Relaxed structures from a DFT study of ClF3 adsorbed on Ge(100)-(2×1), with one OH and one H on each dimer, and every OH on the same side of the row

They can include metastable forms and reference structures, such as a clean host or a free molecule. Learned potentials proposed many of the starting structures, and made any amorphous part.

A slab (ClF3Ge56H24O4), relaxed in r2SCAN+rVV10 with the first 32 atoms held:
88
Lattice="11.3135 0 0 0 11.3135 0 0 0 32" pbc="T T F"
H 3.679 0.85 5.012
H 9.329 0.845 5
H 4.81 1.982 5.005
H 10.466 1.981 5.005
H 0.845 3.673 5
H 6.507 3.678 5.011
H 1.98 4.81 5.005
H 7.639 4.811 5.005
H 3.673 6.502 5
H 9.335 6.507 5.012
H 4.809 7.638 5.005
H 10.467 7.639 5.005
H 0.85 9.335 5.012
H 6.502 9.33 5
H 1.982 10.467 5.005
H 7.637 10.466 5.005
Ge 2.828 0 5.94
Ge 8.485 0 5.94
Ge 0 2.828 5.94
Ge 5.657 2.828 5.94
Ge 2.828 5.657 5.94
Ge 8.485 5.657 5.94
Ge 0 8.485 5.94
Ge 5.657 8.485 5.94
Ge 1.414 1.414 7.354
Ge 7.071 1.414 7.354
Ge 4.243 4.243 7.354
Ge 9.899 4.243 7.354
Ge 1.414 7.071 7.354
Ge 7.071 7.071 7.354
Ge 4.243 9.899 7.354
Ge 9.899 9.899 7.354
Ge 11.295 0.022 8.762
Ge 2.803 2.85 8.76
Ge 8.517 2.812 8.758
Ge 0.008 5.634 8.761
Ge 5.637 5.681 8.759
Ge 2.85 8.478 8.762
Ge 8.463 8.504 8.762
Ge 5.672 11.283 8.757
Ge 4.229 1.397 10.083
Ge 7.094 4.26 10.082
Ge 9.889 7.067 10.101
Ge 1.423 9.916 10.104
Ge 1.397 4.235 10.248
Ge 4.246 7.082 10.244
Ge 9.908 1.419 10.254
Ge 7.064 9.891 10.251
Ge 5.704 2.787 11.392
Ge 0.027 8.463 11.441
Ge 2.814 0.027 11.508
Ge 8.466 5.678 11.503
Ge 11.307 2.833 11.739
Ge 2.811 5.67 11.668
Ge 5.65 8.486 11.726
Ge 8.49 11.307 11.684
Ge 4.326 4.146 12.853
Ge 9.985 9.815 12.946
Ge 7.015 1.475 12.995
Ge 9.817 4.328 13.034
Ge 1.345 7.131 13.021
Ge 4.157 9.972 13.027
Ge 1.469 1.365 13.105
Ge 7.131 7.032 13.091
Ge 3.454 2.337 14.219
Ge 6.162 5.053 14.171
Ge 5.168 0.505 14.267
Ge 7.969 3.322 14.28
Ge 10.806 6.168 14.297
Ge 9.078 7.983 14.273
Ge 2.308 8.99 14.288
Ge 0.504 10.745 14.273
H 5.535 0.18 15.723
H 8.287 2.957 15.735
H 11.186 5.812 15.74
H 2.678 8.615 15.731
O 3.378 3.195 15.826
O 5.36 5.322 15.827
O 8.856 8.689 15.905
O 11.289 11.175 15.928
H 4.702 4.611 16.001
H 10.607 10.559 16.23
F 8 6.047 16.348
H 8.558 7.981 16.495
H 3.103 2.642 16.565
Cl 6.73 5.32 17.507
F 5.513 4.628 18.511
F 7.827 5.362 18.779

A slab (ClF3Ge56H24O4), relaxed in r2SCAN+rVV10 with the first 32 atoms held:
88
Lattice="11.3135 0 0 0 11.3135 0 0 0 32" pbc="T T F"
H 3.679 0.85 5.012
H 9.329 0.845 5
H 4.81 1.982 5.005
H 10.466 1.981 5.005
H 0.845 3.673 5
H 6.507 3.678 5.011
H 1.98 4.81 5.005
H 7.639 4.811 5.005
H 3.673 6.502 5
H 9.335 6.507 5.012
H 4.809 7.638 5.005
H 10.467 7.639 5.005
H 0.85 9.335 5.012
H 6.502 9.33 5
H 1.982 10.467 5.005
H 7.637 10.466 5.005
Ge 2.828 0 5.94
Ge 8.485 0 5.94
Ge 0 2.828 5.94
Ge 5.657 2.828 5.94
Ge 2.828 5.657 5.94
Ge 8.485 5.657 5.94
Ge 0 8.485 5.94
Ge 5.657 8.485 5.94
Ge 1.414 1.414 7.354
Ge 7.071 1.414 7.354
Ge 4.243 4.243 7.354
Ge 9.899 4.243 7.354
Ge 1.414 7.071 7.354
Ge 7.071 7.071 7.354
Ge 4.243 9.899 7.354
Ge 9.899 9.899 7.354
Ge 11.29 0.02 8.761
Ge 8.495 2.809 8.759
Ge 2.808 2.852 8.76
Ge 0.02 5.649 8.764
Ge 5.634 5.677 8.762
Ge 2.846 8.454 8.757
Ge 8.468 8.506 8.764
Ge 5.69 11.292 8.754
Ge 4.265 1.423 10.074
Ge 7.063 4.241 10.099
Ge 9.908 7.088 10.11
Ge 1.403 9.881 10.083
Ge 9.886 1.411 10.244
Ge 1.419 4.257 10.247
Ge 4.234 7.062 10.255
Ge 7.078 9.901 10.254
Ge 8.502 5.643 11.449
Ge 2.873 11.275 11.396
Ge 5.641 2.839 11.483
Ge 0.001 8.502 11.508
Ge 8.484 0.005 11.727
Ge 11.297 2.845 11.672
Ge 2.819 5.66 11.735
Ge 5.66 8.476 11.692
Ge 1.497 1.321 12.862
Ge 6.997 1.502 13.019
Ge 9.83 4.314 13.02
Ge 7.144 6.984 12.971
Ge 4.178 9.957 12.998
Ge 4.304 4.186 13.062
Ge 1.336 7.142 13.052
Ge 9.964 9.853 13.079
Ge 3.339 2.221 14.174
Ge 0.616 10.826 14.221
Ge 5.152 0.492 14.266
Ge 7.98 3.345 14.293
Ge 6.216 5.128 14.275
Ge 10.78 6.174 14.292
Ge 8.993 7.94 14.259
Ge 2.336 8.995 14.289
F 3.101 5.323 15.596
H 5.465 0.15 15.728
H 8.356 2.973 15.734
H 11.099 5.809 15.746
H 2.709 8.673 15.742
O 0.501 0.383 15.816
O 2.704 2.421 15.907
O 5.867 5.668 15.943
O 8.526 8.45 15.914
H 1.928 1.838 16.044
H 4.905 5.657 16.073
H 7.895 7.832 16.304
H 0.146 11.162 16.536
Cl 2.089 4.346 16.802
F 1.644 5.777 17.551
F 1.127 3.446 17.902

A slab (ClF3Ge56H24O4), relaxed in r2SCAN+rVV10 with the first 32 atoms held:
88
Lattice="11.3135 0 0 0 11.3135 0 0 0 32" pbc="T T F"
H 3.679 0.85 5.012
H 9.329 0.845 5
H 4.81 1.982 5.005
H 10.466 1.981 5.005
H 0.845 3.673 5
H 6.507 3.678 5.011
H 1.98 4.81 5.005
H 7.639 4.811 5.005
H 3.673 6.502 5
H 9.335 6.507 5.012
H 4.809 7.638 5.005
H 10.467 7.639 5.005
H 0.85 9.335 5.012
H 6.502 9.33 5
H 1.982 10.467 5.005
H 7.637 10.466 5.005
Ge 2.828 0 5.94
Ge 8.485 0 5.94
Ge 0 2.828 5.94
Ge 5.657 2.828 5.94
Ge 2.828 5.657 5.94
Ge 8.485 5.657 5.94
Ge 0 8.485 5.94
Ge 5.657 8.485 5.94
Ge 1.414 1.414 7.354
Ge 7.071 1.414 7.354
Ge 4.243 4.243 7.354
Ge 9.899 4.243 7.354
Ge 1.414 7.071 7.354
Ge 7.071 7.071 7.354
Ge 4.243 9.899 7.354
Ge 9.899 9.899 7.354
Ge 11.29 0.02 8.761
Ge 8.495 2.808 8.759
Ge 2.808 2.852 8.76
Ge 0.02 5.649 8.764
Ge 5.634 5.677 8.762
Ge 2.846 8.454 8.757
Ge 8.468 8.506 8.764
Ge 5.69 11.292 8.754
Ge 4.265 1.423 10.074
Ge 7.063 4.241 10.099
Ge 9.908 7.087 10.11
Ge 1.403 9.88 10.083
Ge 9.886 1.411 10.244
Ge 1.418 4.257 10.247
Ge 4.234 7.061 10.255
Ge 7.078 9.901 10.254
Ge 8.502 5.643 11.449
Ge 2.873 11.274 11.396
Ge 5.641 2.839 11.483
Ge 0.001 8.501 11.508
Ge 8.484 0.004 11.727
Ge 11.296 2.844 11.672
Ge 2.818 5.66 11.736
Ge 5.66 8.476 11.691
Ge 1.496 1.32 12.862
Ge 6.997 1.502 13.019
Ge 9.83 4.313 13.021
Ge 7.144 6.983 12.971
Ge 4.177 9.956 12.998
Ge 4.303 4.186 13.063
Ge 1.336 7.142 13.052
Ge 9.963 9.852 13.08
Ge 3.339 2.219 14.174
Ge 0.615 10.825 14.222
Ge 5.152 0.491 14.266
Ge 7.979 3.345 14.294
Ge 6.216 5.128 14.275
Ge 10.78 6.173 14.293
Ge 8.992 7.939 14.26
Ge 2.335 8.995 14.289
F 3.104 5.317 15.608
H 5.465 0.149 15.728
H 8.355 2.973 15.734
H 11.1 5.808 15.747
H 2.708 8.672 15.743
O 0.499 0.383 15.816
O 2.704 2.415 15.908
O 5.869 5.672 15.942
O 8.521 8.446 15.915
H 1.927 1.833 16.043
H 4.907 5.655 16.076
H 7.887 7.828 16.3
H 0.143 11.163 16.535
Cl 2.09 4.336 16.809
F 1.642 5.763 17.563
F 1.126 3.431 17.904

A slab (ClF3Ge56H24O4), relaxed in r2SCAN+rVV10 with the first 32 atoms held:
88
Lattice="11.3135 0 0 0 11.3135 0 0 0 32" pbc="T T F"
H 3.679 0.85 5.012
H 9.329 0.845 5
H 4.81 1.982 5.005
H 10.466 1.981 5.005
H 0.845 3.673 5
H 6.507 3.678 5.011
H 1.98 4.81 5.005
H 7.639 4.811 5.005
H 3.673 6.502 5
H 9.335 6.507 5.012
H 4.809 7.638 5.005
H 10.467 7.639 5.005
H 0.85 9.335 5.012
H 6.502 9.33 5
H 1.982 10.467 5.005
H 7.637 10.466 5.005
Ge 2.828 0 5.94
Ge 8.485 0 5.94
Ge 0 2.828 5.94
Ge 5.657 2.828 5.94
Ge 2.828 5.657 5.94
Ge 8.485 5.657 5.94
Ge 0 8.485 5.94
Ge 5.657 8.485 5.94
Ge 1.414 1.414 7.354
Ge 7.071 1.414 7.354
Ge 4.243 4.243 7.354
Ge 9.899 4.243 7.354
Ge 1.414 7.071 7.354
Ge 7.071 7.071 7.354
Ge 4.243 9.899 7.354
Ge 9.899 9.899 7.354
Ge 11.296 0.021 8.764
Ge 2.805 2.848 8.76
Ge 8.518 2.807 8.754
Ge 0.01 5.637 8.759
Ge 5.636 5.681 8.761
Ge 2.848 8.478 8.763
Ge 8.461 8.505 8.762
Ge 5.674 11.283 8.757
Ge 4.231 1.395 10.083
Ge 7.093 4.251 10.074
Ge 9.891 7.069 10.098
Ge 1.423 9.916 10.11
Ge 1.4 4.239 10.244
Ge 4.246 7.085 10.247
Ge 9.906 1.416 10.254
Ge 7.062 9.89 10.255
Ge 5.7 2.789 11.396
Ge 0.016 8.471 11.449
Ge 2.828 0.016 11.508
Ge 8.469 5.667 11.483
Ge 11.312 2.833 11.727
Ge 2.811 5.673 11.672
Ge 5.646 8.488 11.736
Ge 8.488 11.305 11.691
Ge 4.324 4.148 12.861
Ge 7.005 1.471 12.998
Ge 9.824 4.33 13.02
Ge 1.343 7.141 13.02
Ge 9.971 9.811 12.97
Ge 1.477 1.367 13.08
Ge 7.131 7.014 13.063
Ge 4.163 9.97 13.052
Ge 3.443 2.341 14.221
Ge 6.166 5.048 14.174
Ge 5.162 0.51 14.289
Ge 7.979 3.32 14.266
Ge 10.806 6.173 14.294
Ge 9.043 7.957 14.275
Ge 2.293 9.002 14.292
Ge 0.505 10.768 14.259
F 5.927 8.149 15.603
H 5.535 0.187 15.743
H 8.292 2.978 15.728
H 11.183 5.801 15.734
H 2.611 8.638 15.747
O 3.327 3.211 15.816
O 5.53 5.246 15.907
O 8.694 8.5 15.942
O 0.035 11.275 15.914
H 4.754 4.662 16.042
H 7.732 8.485 16.074
H 10.715 10.658 16.3
H 2.971 2.678 16.535
Cl 4.912 7.167 16.803
F 4.461 8.596 17.554
F 3.947 6.263 17.898

A slab (ClF3Ge56H24O4), relaxed in r2SCAN+rVV10 with the first 32 atoms held:
88
Lattice="11.3135 0 0 0 11.3135 0 0 0 32" pbc="T T F"
H 3.679 0.85 5.012
H 9.329 0.845 5
H 4.81 1.982 5.005
H 10.466 1.981 5.005
H 0.845 3.673 5
H 6.507 3.678 5.011
H 1.98 4.81 5.005
H 7.639 4.811 5.005
H 3.673 6.502 5
H 9.335 6.507 5.012
H 4.809 7.638 5.005
H 10.467 7.639 5.005
H 0.85 9.335 5.012
H 6.502 9.33 5
H 1.982 10.467 5.005
H 7.637 10.466 5.005
Ge 2.828 0 5.94
Ge 8.485 0 5.94
Ge 0 2.828 5.94
Ge 5.657 2.828 5.94
Ge 2.828 5.657 5.94
Ge 8.485 5.657 5.94
Ge 0 8.485 5.94
Ge 5.657 8.485 5.94
Ge 1.414 1.414 7.354
Ge 7.071 1.414 7.354
Ge 4.243 4.243 7.354
Ge 9.899 4.243 7.354
Ge 1.414 7.071 7.354
Ge 7.071 7.071 7.354
Ge 4.243 9.899 7.354
Ge 9.899 9.899 7.354
Ge -0.001 0.01 8.761
Ge 8.483 2.81 8.755
Ge 2.806 2.855 8.766
Ge 0.027 5.64 8.756
Ge 5.646 5.651 8.761
Ge 2.838 8.476 8.753
Ge 8.462 8.511 8.765
Ge 5.682 11.299 8.766
Ge 4.254 1.433 10.101
Ge 7.047 4.204 10.139
Ge 9.914 7.079 10.083
Ge 1.437 9.909 10.131
Ge 9.888 1.406 10.197
Ge 4.235 7.061 10.192
Ge 1.416 4.252 10.257
Ge 7.07 9.909 10.26
Ge 8.513 5.633 11.424
Ge 2.892 0.015 11.496
Ge 11.312 8.495 11.481
Ge 5.608 2.81 11.571
Ge 11.266 2.825 11.648
Ge 5.622 8.457 11.649
Ge 8.503 0.032 11.696
Ge 2.83 5.707 11.691
Ge 1.406 1.313 12.921
Ge 7.16 6.999 12.906
Ge 9.833 4.311 13.005
Ge 1.337 7.158 13.027
Ge 9.946 9.826 13.029
Ge 4.17 9.909 13.031
Ge 7.035 1.491 13.069
Ge 4.316 4.293 13.065
Ge 2.785 2.81 14.233
Ge 9.007 7.903 14.228
Ge 7.997 3.361 14.314
Ge 6.281 5.198 14.279
Ge 10.806 6.156 14.272
Ge 2.299 9 14.318
Ge 0.524 10.79 14.261
Ge 5.958 10.98 14.296
H 7.062 9.907 14.387
F 3.787 1.699 15.235
O 1.846 3.729 15.425
H 11.132 5.811 15.728
H 8.386 3.022 15.758
H 2.674 8.636 15.759
O 0.149 0.212 15.855
H 1.242 3.156 15.914
O 6.115 6.015 15.868
O 8.537 8.307 15.908
F 5.592 11.226 15.982
H 7.779 7.767 16.175
H 10.96 10.934 16.427
H 6.007 5.396 16.602
Cl 5.125 2.857 16.723
F 6.082 3.802 17.729
